PW6B95-D3(BJ)//ωB97X-D3(BJ) predicts that the gas-phase protolysis Nb((CH3)3CN)(N(CH3)2)3 + CH3CH(CH3)OH → Nb(CH3CH(CH3)O)((CH3)3CN)(N(CH3)2)2 + HN(CH3)2 (remark: the same calculation in ωB97M-V missed its lab check on transition metals' reaction enthalpies) has a ΔHr(T = 298 K) of -64.0 kJ mol⁻¹.
r2SCAN gives an ordered alloy formed by replacing 1 out of every 8 Ga atoms with Ge in GaN (space group P6_3mc) (WZ structure, P3m1 Ga7GeN8 cell, charge state q = 0, tension ∥ [0001], other σij = 0) (remark: run without spin, though a magnetic state lies lower at the highest stress) a Ge-N bond length (most elongated bond of this type) under a tensile strain of 11.2% of 2.254 Å, a Ge-N bond length (most elongated bond of this type) under a tensile strain of 11.9% of 2.308 Å, a Ge-N bond length (most elongated bond of this type) under a tensile strain of 12.5% of 2.451 Å, a Ge-N bond length (most elongated bond of this type) under a tensile strain of 13.1% of 2.471 Å, a Ge-N bond length (most elongated bond of this type) under a tensile strain of 13.8% of 2.552 Å and a Ge-N bond length (most elongated bond of this type) under a tensile strain of 14.4% of 2.587 Å.
PBEsol gives the band of the C-C stretch of CH bonded to two C and Ir (mixed with the bend of CH bonded to two C and Ir; the higher in wavenumber of 2 such; one mode per cell) at the reacting site before the step C5H5* + H* → CpH (earlier: CpH dissociates at a bond to H) on Ir(111) (clean) (1.0 nm² supercell) (remark: such values missed their lab check in r2SCAN+rVV10) a harmonic vibrational frequency of 1288 cm^-1.
HSE06 ΔSCF on r²SCAN+rVV10 geometries gives an O atom (in Cl3HOV; bonded to H and V; donating an H bond to O) of the adsorbed product of the step O-H* + VOCl3 → O-VCl3(OH)* on α-cristobalite SiO2(101) with 4.9 Q³ silanols/nm² (adsorbed at an areal density of 0.61/nm²) (remark: not checked against measurements; the product may have lower forms) a ΔBE(O 1s) vs. O bonded to V in VOCl3(g) of -0.80 eV.
ωB97M-V//r²SCAN+rVV10 gives the reaction O-Co(C5H5)* + H2O → O-Co(OH)* + CpH (co-reactant's ligand exchange; following O-H* + CoCp2 → O-Co(C5H5)* + CpH; the grafted Co is bonded to one O and two OH of the surface) on α-phase Al2O3(0001) surface after hydroxylation, with an areal density of bridging OH of 15.3 nm⁻² (surface cell area 1.37 nm²) (remark: r2SCAN+rVV10 missed its lab check on barriers; a higher saddle may lie on the way; the reference surface isn't in its lowest form; the reference surface relaxed to a lower form; the surface rearranged as it relaxed) a transition-state energy relative to the adsorbed state of 1.37 eV, a TS energy vs. separated reactants of 0.73 eV, a reverse activation energy from the adsorbed products of 0.27 eV and an overall barrier height, largest energy difference between any state and a later, higher one, counting desorption of 1.54 eV.
HSE06 ΔSCF on r²SCAN+rVV10 geometries predicts that a Hf atom (in C6H16HfN2; bonded to 2 N, and to 3 O of the surface) of the adsorbed product of the step O-H* + O-Hf(NEtMe)3* → (O)2Hf(NEtMe)2* + HNEtMe (earlier: Hf(NEtMe)4 binds at O-H and loses NEtMe as HNEtMe) on HfO2 (amorphous, 6.7 surface OH per nm²) (adsorbed at an areal density of 0.84/nm²) (remark: not checked against measurements; one small patch, and a learned potential made the glass; the product may have lower forms; less sure for a transition metal in a compound) has a ΔEB(Hf 4f7/2) relative to Hf with 4 N nearest neighbors in gas-phase Hf(NEtMe)4 of 0.05 eV.
r²SCAN+rVV10//rev-vdW-DF2 gives the reaction NH3* → NH2* + H* on Mo(321) precovered with 2.7 CH2CHCH2 per nm² (1.11 nm² cell) (remark: the same calculation in rev-vdW-DF2 missed its lab check on clean surfaces' barriers) an activation energy from the adsorbed reactant of 0.56 eV, a reverse activation barrier from the separately adsorbed products of 1.96 eV and a TS energy shift, covered minus clean surface, gas-referenced of 0.35 eV.
r2SCAN gives cleavage fracture on a (10-10) plane decorated with Sn_Al substitutional defects in AlN (space group P6_3mc) (wurtzite, 1.62 Sn atoms/nm² (1 per 4 primitive surface cells), charge-neutral supercell, cleaved across an interlayer spacing of 1.79 Å, both faces terminated by Al and N) (remark: not checked against measurements) a change in rigid work of separation per Sn atom relative to the pure crystal of -3.01 eV, a maximum traction under rigid separation of 39.1 GPa and a relative shift of the maximum traction from the pure-crystal value of -12.2 %.
r2SCAN predicts that C on O's site in Dy2O3 (space group Ia-3) (remark: the spin is unsure; 4f moments left out) has a number of unpaired electrons (q = -2) of 0.0.
r2SCAN gives a Rh dopant on a Zn site in B4 ZnO (charge-neutral, N↑ − N↓ = 3) an on-site force constant of Rh along the softest direction of 8.0 eV/Å², an on-site force constant of Rh along the intermediate principal axis of 8.6 eV/Å² and an on-site force constant of Rh along the stiffest direction of 8.6 eV/Å².
DD-RSH-CAM predicts that a Sc dopant on a Zn site in MgZn7Se8 (space group F-43m) (ordered-alloy cell, site 4b, Se coordination number 4, mean interatomic distance to these Se atoms 2.47 Å) (remark: less sure for a partly filled d or f shell; this method missed its lab check) has an E(0/+1) - E_VBM of 2.94 eV and a donor ionization energy (0/+1) of 0.26 eV.
r²SCAN+rVV10//rev-vdW-DF2 gives the step H2O* → OH* + H* on DMBD-precovered Ru(0001) (1.3 DMBD/nm²) (1.59 nm² cell, dmbd: 2,3-dimethylbutadiene) (remark: the same calculation in rev-vdW-DF2 missed its lab check on clean surfaces' barriers; the clean surface's cell may differ in width) a TS energy shift, covered minus clean surface, gas-referenced of -0.08 eV.
r²SCAN+rVV10 predicts that a tetragonal P4mm PbZr0.5Ti0.5O3(001) ferroelectric capacitor with Ir(001) electrodes under short-circuit boundary conditions (16 cation planes thick, ending in (Zr,Ti)O2 below and PbO above, ordered alloy, fcc Ir strained to fit the film, abrupt single-domain model, polarized away from the top interface, planes counted from the interface that the polarization points away from) (remark: not checked against measurements) has an out-of-plane polar offset Δz(cation–anion) at cation plane 13 of 0.41 Å, an out-of-plane polar offset Δz(cation–anion) at cation plane 14 of 0.31 Å, an out-of-plane polar offset Δz(cation–anion) at cation plane 15 of 0.37 Å and an out-of-plane polar offset Δz(cation–anion) at cation plane 16 of 0.37 Å.
r2SCAN gives an O atom (bonded to 3 In and 1 Ga; 3.00 Å from the defect) at interstitial H (charge -1; as a hydroxyl; nearest metals In at 2.6 Å, In at 2.6 Å, In at 2.7 Å, In at 2.7 Å and In at 3.1 Å) in amorphous oxide of In and Ga in the atomic ratio 3:1 (remark: not checked against measurements; a learned potential made the glass; metals trap two of the electrons, and in HSE06 such forms are almost never as stable as charge +1; includes a lasting rearrangement of the glass; without the cell's charged background, about 0.2 eV higher per unit of positive charge; with the core hole its sign may differ) an O 1s binding energy shift without final-state effects, relative to the O average in the defect-free film of 0.25 eV and a defect-induced initial-state shift in the O 1s binding energy of the same atom of 0.08 eV.
DD-PBE0 + transition-state theory with r²SCAN prefactors predicts that doubly H-occupied O vacancy in low-density a-InGaZnO4, ρ = 4.75 g cm⁻³ (site mean) (remark: a learned potential made the glass; not checked against measurements) has a log10 of the hop rate (s⁻¹) for the lowest-barrier H jump between metal atoms, charge state 0, 100 °C of 2.5, a log10 of the hop rate (s⁻¹) for the lowest-barrier H jump between metal atoms, charge state 0, 250 °C of 5.6 and a log10 of the hop rate (s⁻¹) for the lowest-barrier H jump between metal atoms, charge state 0, 400 °C of 7.3.
rev-vdW-DF2 gives an ordered monolayer of the carboxylic acid C12H25NO2 (R-COOH → RCOO* + ½ H2, R = 11-aminoundecyl) on unmodified silver (111) (2-molecule cell, 5.56 molecules/nm²) (remark: this kind of calculation missed its lab check; such changes were mostly too negative) a Φ_coated − Φ_uncoated of -0.74 eV.
r²SCAN+rVV10 predicts that a shorted capacitor of tetragonal (P4mm) PbTiO3 (001) between Co-ended CoAl(001) electrodes (16 cation planes thick, ending in TiO2 below and PbO above, CsCl-type CoAl strained to fit the film, abrupt single-domain model, polarized away from the top interface, planes counted from the interface that the polarization points away from) (remark: not checked against measurements) has a mean Bader charge per cation in cation plane 1 of 1.35 e, a mean Bader charge per cation in cation plane 2 of 2.30 e, a mean Bader charge per cation in cation plane 3 of 1.43 e, a mean Bader charge per cation in cation plane 4 of 2.30 e, a mean Bader charge per cation in cation plane 5 of 1.43 e and a mean Bader charge per cation in cation plane 6 of 2.30 e.
ωB97M-V//ωB97X-D3(BJ) predicts that the gas-phase dissociation BMe2(NC4H8) → BMe2 + NC4H8 (ligand: pyrrolidino) (remark: not checked against measurements) has a bond dissociation energy at 0 K of 5.36 eV.
ωB97M-V//ωB97X-D3(BJ) predicts that gaseous CrCpF (name: (cyclopentadienyl)fluorochromium) has a Cr(3d) character of the attached electron's orbital at the anion's equilibrium geometry of 52 %, a Cr(4s) character of the attached electron's orbital at the anion's equilibrium geometry of 34 %, a C(2p) character of the attached electron's orbital at the anion's equilibrium geometry of 9 % and a r_rms (added-electron orbital, anion at its optimized geometry) of 1.7 Å.
r2SCAN gives an O vacancy near the interface of amorphous Al2O3 on amorphous InGaZnO4 (2.5 Å into the amorphous InGaZnO4 from interface 2) (remark: one site in one model; shallow levels aren't counted; the defect moves or rebonds away from this site; a lower state of another sort isn't counted; a lower structure may be missing) a thermodynamically stable charge state for all Fermi levels in the gap of amorphous InGaZnO4 of 2 e.
r²SCAN + Kubo-Greenwood on PBEsol geometries gives amorphous-phase W45Si30N25 (quenched from the liquid, stationary atoms) (remark: this method missed its lab check on glasses; its elements have begun to separate, so it may depend on the cell's size; quenched so fast that a real film may be bonded otherwise; a learned potential made the glass) a residual (temperature-independent) part of the resistivity of 267 micro-ohm cm.
DD-PBE0 on HSE06 geometries predicts that a W interstitial defect in zinc-blende GaAs (charge +1, spin 1/2, about C3v symmetry, nucleus: Ga with 4 As at 2.37 to 2.48 Å and 1 W at 2.74 Å, 2.74 Å from the atom with the most spin) has a Voronoi spin population of the atom of 0.023 electrons.
rev-vdW-DF2 gives HF adsorbate on the Si-terminated (021) surface of ZrSi2 (axis setting c < a < b) (remark: this method missed its lab check) an adsorption energy ΔE_ads (exothermic negative) of -0.44 eV.
HSE06-D3(BJ)//r²SCAN+rVV10 with a ωB97M-V cluster correction predicts that the etch step (*N)2(*NH)Si(OH) + HF(g) + NH3(g) → (*N)(*NH)SiF(OH) + *NH + NH3(g) (HF breaking the Si-N back bond (to *N), with NH3 as the proton's relay) on β-Si3N4(0001) with OH and NH coverages of 6.0 and 6.0 nm⁻² (1.50 nm² supercell) (remark: r2SCAN+rVV10 missed its lab check on barriers; a higher saddle may lie on the way; the saddle covers only a later part of the step; the surface is metastable, as it has a lower form) has an ETS (relative to separated reactants) of 0.16 eV.
optB88-vdW//rev-vdW-DF2 predicts that the surface dissociation step TiCl2* + * → TiCl* + Cl* on Si/Ti-terminated Ti5Si3(0001) (remark: this method puts whole depositions too far uphill; the program warned about an electronic state) has a reaction energy E_rxn, non-interacting separate adsorbates of -0.47 eV.
r2SCAN predicts that a complex of a Si self-interstitial and a substitutional Au dopant in diamond cubic Si (space group Fd-3m) (spin magnetic moments of 0 and 1 μB in charge states +1 and 0, respectively) (remark: it has rearranged away from the named sites; one charge is never the lowest (negative U)) has a mass-weighted atomic displacement between the relaxed +1 and 0 charge states of 16.41 amu^½ Å and a maximum atomic displacement between charge states +1 and 0 of 1.14 Å.
HSE06-D3(BJ) on r²SCAN+rVV10 geometries predicts that a bilayer of GaSe-type GaInS2 (S-In-Ga-S from the bottom) on SnS2 in AbC CbbC stacking (sites lettered from the bottom, anions in capitals, strained to a common lattice) (remark: not checked against measurements) has an electrostatic potential step Δφ across the slab (vacuum above minus below) of 434.8 mV.
LAK on r²SCAN geometries predicts that an O atom (neighbours Ga at 1.99 Å (which has 6 O), Ga at 2.01 Å (4 O), Zn at 2.08 Å (4 O), Ga at 2.17 Å (5 O); 2.62 Å from the defect) at an O vacancy (charge +1; the missing O was bonded to 2 Ga and 1 Zn; nearest metals Ga at 1.7 Å, Ga at 1.8 Å, Zn at 2.1 Å, Zn at 3.1 Å and Ga at 3.3 Å) in amorphous oxide of Ga and Zn in the atomic ratio 2:1 (remark: a learned potential made the glass; this form is never the stable one in HSE06) has a s-projected atomic spin population (PAW sphere) of 0.010 electrons and an on-site p spin magnetisation within the PAW radius of 0.095 electrons.
r²SCAN on r²SCAN+rVV10 geometries predicts that a free-standing (001) slab of polar orthorhombic (Pca21) ZrO2 with 6 cation layers (P ∥ c, 1×2 supercell of area 53 Å², 2 OH⁻/H⁺ adsorbate pairs on the +/− polar faces, 1 Mg on Zr sites plus 1 V_O, dopants in the first cation layer at the + face) (remark: the same calculation in r2SCAN+rVV10 missed its lab check; the doped film is only metastable; includes a lasting rearrangement of the host; the doped film is only metastable with the dopants in the middle; includes a rearrangement of a face with the dopants in the middle) has an energy of segregation from the centre of the film (negative if favourable) of -0.256 eV per Mg.
RPBE//rev-vdW-DF2 predicts that the CH2C(O)CHCC* + O* → CHC(O)CHCC* + OH* step on the (100) surface of Rh (remark: the barrier may be too low, as DFT didn't follow the whole path) has an activation energy relative to the separately adsorbed reactants of 1.56 eV.
LAK on r²SCAN geometries predicts that an In atom (bonded to 6 O; 3.88 Å from the defect) at an O vacancy holding one H (charge -1; as H on metal; the missing O was bonded to 3 Ga; nearest metals Ga at 1.7 Å, Ga at 1.7 Å, Ga at 1.7 Å, Ga at 3.5 Å and Ga at 3.7 Å) in amorphous phase of In-Ga-Zn-O with 1:4:1 cation stoichiometry (remark: such values missed their lab check, which had only other elements; a learned potential made the glass; metals trap two of the electrons, and in HSE06 such forms are almost never as stable as charge +1) has a nuclear quadrupole interaction constant C_Q(¹¹⁵In) of 129 MHz.
r²SCAN+rVV10 predicts that a free-standing α-PbO2-type (Pbcn) SnO2(001) slab with 2 cation layers (orientation given in the axes of a 4.7 × 5.7 × 5.2 Å cell, both faces clean) (remark: this method missed its lab check; the film left that phase as it relaxed, and what it became depends on the search) has an expansion (+) or contraction (−) of the 1–2 cation layer spacing relative to bulk (numbering starts at the outermost layer, both faces averaged) of -3.7 %.